Relaxed structures from a DFT study of interstitial H in amorphous In-Nb oxide (In:Nb = 5:1)

They can include metastable forms and reference structures, such as a clean host or a free molecule. Learned potentials proposed many of the starting structures, and made any amorphous part.

A periodic cell (HIn50Nb10O100, charge -1), relaxed in r2SCAN:
161
Lattice="12.7522 0 0 0 12.7522 0 0 0 12.7522" pbc="T T T"
O 8.274 10.538 0.041
In 10.438 11.414 0.013
In 4.498 0.89 0.087
O 12.503 12.02 0.135
In 1.96 10.281 0.236
O 3.606 8.774 0.288
In 11.799 3.054 0.4
O 0.851 1.911 0.468
O 3.721 2.792 0.533
In 7.716 2.099 0.632
O 4.431 5.626 0.672
In 2.683 6.844 0.851
Nb 12.214 8.268 0.911
O 7.241 0.119 1.307
O 11.006 9.673 1.277
O 8.674 4.545 1.45
O 2.416 11.88 1.424
In 6.454 5.079 1.526
O 7.055 7.152 1.453
O 6.387 9.908 1.451
O 1.089 9.073 1.709
In 0.588 0.323 1.754
O 11.08 1.533 1.799
O 6.433 2.852 2.033
O 2.011 5.193 2.017
O 9.603 11.972 1.986
O 4.598 0.32 2.061
O 11.47 4.351 2.06
In 4.71 8.91 2.096
Nb 7.709 11.163 2.071
In 3.7 4.001 2.171
O 12.065 7.102 2.277
O 3.172 7.731 2.933
Nb 9.832 4.771 2.972
O 9.624 6.647 2.997
O 8.694 9.714 3.022
O 12.026 12.175 3.121
In 0.348 5.256 3.198
Nb 3.281 12.123 3.232
In 6.14 1.054 3.281
O 5.269 5.116 3.295
In 7.88 7.812 3.283
In 10.699 10.486 3.252
Nb 10.421 0.855 3.394
O 4.287 10.464 3.439
O 1.795 0.802 3.496
O 8.514 1.244 3.702
O 5.871 8.164 3.815
In 1.382 8.891 3.828
O 6.941 11.713 3.796
O 10.139 2.924 3.88
O 3.74 3.017 3.972
O 1.831 10.969 4.041
O 8.324 4.554 4.427
O 11.96 9.299 4.36
O 4.383 0.251 4.513
O 11.179 5.253 4.52
In 4.361 6.679 4.469
O 0.568 6.926 4.482
O 0.831 3.688 4.609
In 11.107 7.362 4.577
O 9.956 11.944 4.648
O 11.638 1.228 4.941
In 0.485 12.386 4.862
O 6.629 2.191 5.004
In 5.397 9.762 5.137
Nb 8.574 2.71 5.162
In 5.237 3.704 5.228
O 8.671 7.583 5.247
In 2.284 2.369 5.271
In 11.802 3.422 5.592
In 8.102 11.819 5.647
O 5.692 5.572 5.984
In 1.994 6.567 5.995
O 1.68 8.859 5.981
O 1.988 0.472 6.17
In 7.829 5.833 6.227
O 4.452 8.149 6.207
O 8.704 0.933 6.427
O 7.114 10.045 6.375
O 9.973 3.03 6.461
In 4.152 0.238 6.601
O 4.189 2.41 6.616
O 11.027 8.07 6.634
O 4.378 10.894 6.58
O 12.369 11.579 6.607
In 10.725 0.228 6.933
O 7.609 3.63 6.852
In 12.6 9.497 6.859
In 8.848 8.728 7.021
O 6.25 12.695 7.052
O 9.496 10.917 7.204
O 12.119 4.478 7.381
O 1.869 3.231 7.541
H 2.119 4.179 7.511
O 9.509 5.86 7.489
In 3.156 9.464 7.46
O 12.384 1.38 7.622
In 7.014 1.728 7.688
In 5.011 6.653 7.737
O 0.857 6.934 7.718
O 7.084 7.329 7.665
In 11.545 6.396 7.853
O 3.113 5.576 8.03
In 1.084 12.645 8.038
In 6.188 10.888 8.138
In 9.34 3.975 8.332
O 1.534 10.469 8.271
O 3.22 0.445 8.599
In 3.566 2.637 8.766
In -0.001 3.119 8.797
O 3.656 7.951 8.832
O 11.837 9.444 8.923
O 10.29 0.192 9.143
O 5.624 2.421 9.057
O 8.884 8.752 9.128
O 8.325 2.134 9.308
Nb 2.094 6.58 9.323
O 4.582 10.376 9.271
In 9.479 10.958 9.306
O 5.694 5.762 9.531
O 10.762 3.077 9.551
O 7.484 11.495 9.638
In 7.425 6.96 9.73
O 8.259 4.887 9.943
O 11.34 6.544 9.921
O 1.282 8.21 9.884
O 0.4 11.927 9.947
O 0.833 5.299 9.986
O 1.208 2.186 10.149
Nb 0.473 9.951 10.089
In 3.674 11.997 10.296
Nb 9.9 1.522 10.466
In 6.865 3.198 10.52
O 3.614 3.777 10.53
In 10.315 8.25 10.598
In 4.091 8.789 10.8
O 2.531 10.344 10.977
O 10.5 10.305 10.983
O 3.149 6.731 11.078
O 6.077 8.208 11.08
In 4.742 5.365 11.334
In 0.567 0.593 11.438
Nb 12.42 5.837 11.528
O 8.61 7.21 11.539
O 2.792 0.647 11.591
O 11.421 1.635 11.572
In 7.146 12.119 11.627
O 9.144 0.135 11.68
O 6.365 1.522 11.842
O 5.118 11.822 11.838
O 8.885 2.83 11.867
In 2.207 3.029 11.874
O 0.191 9.539 11.915
In 8.89 5.073 11.98
O 10.928 4.744 12.083
O 6.676 4.624 12.165
O 0.601 4.348 12.308
O 11.194 7.356 12.302
O 0.816 6.962 12.639
In 7.36 8.583 12.657

A periodic cell (HIn50Nb10O100, charge -1), relaxed in HSE06:
161
Lattice="12.7522 0 0 0 12.7522 0 0 0 12.7522" pbc="T T T"
In 10.402 11.407 0.006
In 4.484 0.897 0.079
O 8.226 10.552 0.059
O 12.423 12.051 0.105
In 2.027 10.203 0.22
O 3.64 8.73 0.306
In 11.763 3.055 0.404
O 0.789 1.887 0.476
In 7.736 2.05 0.629
O 3.655 2.759 0.588
O 4.397 5.596 0.651
In 2.688 6.842 0.908
Nb 12.229 8.272 0.9
O 11.035 9.674 1.267
O 7.238 0.117 1.364
O 2.419 11.808 1.406
O 8.682 4.582 1.468
In 6.438 5.071 1.508
O 7.071 7.139 1.454
O 6.393 9.893 1.481
In 0.626 0.249 1.704
O 1.104 9.046 1.699
O 10.908 1.579 1.773
O 4.582 0.312 2.049
O 6.467 2.838 2.015
O 9.588 11.948 1.98
O 11.45 4.349 2.08
O 2.003 5.204 2.059
In 4.702 8.936 2.121
Nb 7.713 11.148 2.072
In 3.67 3.995 2.197
O 12.05 7.109 2.234
Nb 9.815 4.774 2.979
O 9.621 6.64 3.04
O 3.184 7.742 2.956
O 8.701 9.712 3.013
O 12.014 12.228 3.089
In 0.325 5.252 3.202
In 10.708 10.504 3.229
Nb 3.277 12.142 3.225
In 6.151 1.034 3.255
O 5.251 5.116 3.271
In 7.887 7.82 3.279
O 1.811 0.762 3.432
Nb 10.427 0.875 3.387
O 4.273 10.476 3.454
O 8.54 1.217 3.764
O 5.886 8.178 3.814
In 1.367 8.915 3.829
O 6.951 11.696 3.801
O 10.117 2.936 3.893
O 3.685 3.083 4.033
O 1.818 10.982 4.039
O 11.937 9.296 4.333
O 0.559 6.942 4.446
O 4.378 0.254 4.496
O 8.339 4.542 4.45
O 11.182 5.264 4.521
In 4.388 6.69 4.47
O 0.808 3.708 4.649
In 11.112 7.366 4.588
O 9.985 11.941 4.64
In 0.492 12.437 4.831
O 11.644 1.255 4.916
O 6.629 2.204 4.955
In 5.412 9.783 5.13
Nb 8.57 2.692 5.17
In 5.249 3.7 5.227
O 8.664 7.599 5.26
In 2.28 2.474 5.393
In 11.762 3.448 5.586
In 8.142 11.806 5.616
In 1.986 6.577 5.944
O 5.71 5.565 5.973
O 1.641 8.851 5.986
O 1.981 0.531 6.149
In 7.848 5.83 6.223
O 4.48 8.162 6.18
O 8.693 0.9 6.447
O 7.114 10.085 6.382
O 9.96 2.988 6.466
In 4.139 0.255 6.582
O 4.197 2.431 6.637
O 11.064 8.054 6.649
O 4.37 10.909 6.559
O 12.383 11.595 6.564
O 7.609 3.595 6.842
In 10.726 0.216 6.934
In 12.579 9.532 6.859
In 8.841 8.728 7.019
O 6.197 12.74 7.092
O 9.522 10.892 7.201
O 12.092 4.438 7.407
In 3.159 9.461 7.411
O 9.533 5.82 7.465
O 12.383 1.333 7.645
O 1.882 3.249 7.589
H 2.124 4.196 7.59
In 7.015 1.729 7.717
In 5.029 6.653 7.724
O 0.898 6.824 7.701
O 7.101 7.302 7.666
In 11.563 6.371 7.864
In 1.105 12.632 8.017
O 3.179 5.525 8.118
In 6.173 10.928 8.127
O 1.568 10.492 8.231
In 9.331 3.963 8.332
O 3.219 0.469 8.597
In 3.601 2.649 8.788
In 12.718 3.069 8.796
O 3.668 7.958 8.768
O 11.869 9.521 8.946
O 5.649 2.481 9.073
O 8.915 8.716 9.104
O 10.282 0.171 9.165
O 8.319 2.118 9.326
Nb 2.128 6.563 9.298
O 4.587 10.401 9.257
In 9.476 10.932 9.295
O 10.733 3.044 9.537
O 5.691 5.82 9.555
O 7.489 11.477 9.622
In 7.431 6.965 9.738
O 1.328 8.236 9.797
O 8.259 4.885 9.942
O 11.377 6.56 9.922
O 0.502 11.92 9.948
O 0.87 5.346 10.04
Nb 0.557 9.939 10.061
O 1.151 2.209 10.193
In 3.65 12 10.291
Nb 9.884 1.501 10.463
In 6.89 3.189 10.558
O 3.609 3.73 10.58
In 10.32 8.236 10.6
In 4.131 8.772 10.74
O 3.184 6.759 11.014
O 2.592 10.302 10.975
O 10.376 10.269 11.014
O 6.116 8.273 11.06
In 4.718 5.346 11.32
In 0.524 0.594 11.425
Nb 12.443 5.84 11.546
O 8.613 7.209 11.543
O 2.772 0.642 11.597
O 11.378 1.646 11.565
In 7.13 12.101 11.596
O 9.102 0.151 11.689
O 5.112 11.856 11.811
O 6.359 1.516 11.862
O 8.863 2.837 11.872
In 2.173 3.012 11.905
O 0.227 9.561 11.875
In 8.895 5.073 11.976
O 10.931 4.76 12.077
O 6.67 4.643 12.157
O 0.582 4.346 12.337
O 11.235 7.361 12.287
O 0.845 6.96 12.64
In 7.355 8.574 12.669

A periodic cell (In50Nb10O100), relaxed in r2SCAN:
160
Lattice="12.7522 0 0 0 12.7522 0 0 0 12.7522" pbc="T T T"
In 10.462 11.443 0.012
In 4.564 0.899 0.102
O 8.248 10.478 0.065
O 12.47 12.085 0.108
O 3.632 8.683 0.247
In 2.051 10.178 0.239
In 11.698 3.061 0.437
O 0.751 1.948 0.557
O 4.376 5.546 0.642
In 8.173 1.814 0.703
O 3.689 2.741 0.669
In 2.678 6.762 0.911
Nb 12.265 8.248 0.973
O 11.112 9.703 1.307
O 2.487 11.826 1.35
O 8.714 4.625 1.416
O 7.24 0.005 1.466
In 6.442 4.879 1.472
O 6.911 7.07 1.514
O 6.404 9.791 1.471
O 10.314 1.682 1.601
In 0.723 0.238 1.687
O 1.201 8.983 1.754
O 6.745 2.734 1.962
O 1.945 5.114 2.035
Nb 7.791 11.027 2.014
O 9.617 11.894 1.975
O 4.584 0.376 2.092
O 11.457 4.311 2.133
In 4.703 8.844 2.059
In 3.591 3.921 2.313
O 12.108 7.126 2.387
O 3.302 7.554 2.925
Nb 9.782 4.771 2.97
O 9.618 6.656 2.971
O 11.98 12.353 3.017
O 8.77 9.662 3.057
In 6.24 0.986 3.201
Nb 3.256 12.172 3.223
O 5.292 4.959 3.254
In 0.33 5.231 3.276
In 7.876 7.791 3.256
O 4.131 10.394 3.318
In 10.776 10.51 3.258
O 1.847 0.79 3.41
Nb 10.371 0.887 3.363
O 8.514 1.089 3.848
O 6.921 11.55 3.85
O 10.048 2.92 3.909
O 5.938 8.314 3.927
In 1.412 8.926 3.876
O 1.73 11.03 3.99
O 3.55 3.26 4.281
In 4.669 6.671 4.303
O 8.308 4.561 4.45
O 11.971 9.25 4.362
O 4.46 0.093 4.537
O 11.184 5.311 4.531
O 0.862 6.873 4.503
In 10.998 7.39 4.585
O 10.023 11.949 4.628
O 0.764 3.68 4.686
In 0.464 12.517 4.834
O 11.618 1.307 4.876
O 6.612 2.13 4.919
In 5.561 10.189 4.863
Nb 8.526 2.661 5.202
O 8.671 7.555 5.227
In 5.282 3.612 5.343
In 11.727 3.466 5.64
In 8.182 11.828 5.646
In 2.218 2.594 5.707
O 5.672 5.553 5.917
O 3.854 7.561 6.002
O 1.587 9.008 6.016
O 2.003 0.501 6.139
In 7.801 5.826 6.206
In 1.876 6.776 6.246
O 7.138 10.064 6.365
O 8.69 0.935 6.488
O 9.895 3.087 6.506
O 4.415 10.763 6.492
In 4.124 0.189 6.612
O 10.949 8.099 6.642
O 12.365 11.64 6.578
O 4.393 2.333 6.793
O 7.465 3.577 6.812
In 12.504 9.55 6.92
In 10.711 0.247 6.992
In 8.794 8.72 7.002
O 6.211 12.661 7.083
O 9.544 10.913 7.194
O 12.111 4.556 7.393
O 9.41 5.86 7.533
In 3.086 9.552 7.454
O 12.348 1.425 7.606
O 6.963 7.357 7.587
O 1.907 3.091 7.684
In 4.894 6.604 7.679
In 6.843 1.733 7.762
O 0.65 7.192 7.837
O 2.863 5.714 7.869
In 11.432 6.428 7.909
In 1.067 12.695 8.028
In 6.221 10.845 8.137
O 1.484 10.511 8.319
In 9.254 3.959 8.367
O 3.178 0.383 8.601
O 3.617 8.02 8.739
In 0.085 3.194 8.77
In 3.518 2.615 8.882
O 11.78 9.543 8.974
O 8.866 8.688 9.114
O 10.28 0.159 9.205
O 4.572 10.419 9.238
O 8.286 2.129 9.282
O 5.555 2.27 9.305
In 9.53 10.899 9.29
O 5.612 5.765 9.445
Nb 2.021 6.652 9.364
O 10.769 3.054 9.506
O 7.528 11.423 9.641
In 7.382 6.935 9.657
O 8.198 4.905 9.935
O 0.782 5.35 9.997
O 11.261 6.548 9.985
O 1.244 8.259 9.973
O 0.379 11.981 9.965
Nb 0.442 10.018 10.139
O 1.162 2.267 10.253
In 3.668 12.027 10.323
Nb 9.917 1.572 10.439
O 3.566 3.814 10.614
In 6.883 3.065 10.683
In 10.25 8.236 10.682
In 4.09 8.812 10.729
O 3.162 6.757 10.966
O 6.043 8.157 11.037
O 10.455 10.282 11.038
O 2.54 10.357 10.969
In 4.747 5.388 11.307
In 0.551 0.656 11.44
O 2.816 0.718 11.62
O 11.382 1.655 11.595
Nb 12.391 5.841 11.569
O 8.557 7.202 11.553
In 7.15 12.084 11.589
O 9.107 0.194 11.81
O 8.873 2.864 11.784
O 5.121 11.799 11.844
O 6.494 1.424 12.018
In 2.196 3.059 11.986
In 8.862 5.084 11.955
O 0.211 9.59 11.976
O 6.651 4.66 12.117
O 10.893 4.75 12.103
O 0.557 4.365 12.342
O 11.197 7.363 12.385
O 0.833 6.966 12.666
In 7.266 8.476 12.668
